DFT results

Crystal, Symmetry, System, Theory, Remark, Result
rock-salt MgS, Fm-3m, at 5 GPa, GGA-PBE, -, calculated smallest direct gap 3.794 eV
IrPt₃, Pm3̄m, -, GGA-PBEsol, -, volume 14.7 Å³ per atom
antifluorite Li2S, Fm-3m, -, GW (G0W0 from PBE), -, calculated smallest direct gap 6.148 eV
WGeSi, Fdd2, -, PET-OMat-S (machine-learned potential), without LO-TO splitting, highest zone-center phonon 341 cm⁻¹
CuAl₄, I4/m, -, PBE+SOC, -, density of states within about 0.2 eV of the Fermi level 0.356 states/eV per atom
NaCl-type KH, -, -, GGA-PBEsol, -, shear modulus (Hill average) 11.14 GPa; Young's modulus (Hill average) 26.71 GPa; elastic constant C11 32.13 GPa; elastic constant C12 6.15 GPa; elastic constant C44 10.05 GPa; highest zone-centre vibration of the computed cell 651.4 cm⁻¹
SbAlP₂, P3m1, -, PET-OMAD-S (machine-learned potential), without LO-TO splitting, highest zone-center phonon 469 cm⁻¹
TaWMoAs₃, P3m1, using the TaWMoP₃ cell parameters, optB86b-vdW, -, density of states within about 0.2 eV of the Fermi level 0.465 states/eV per atom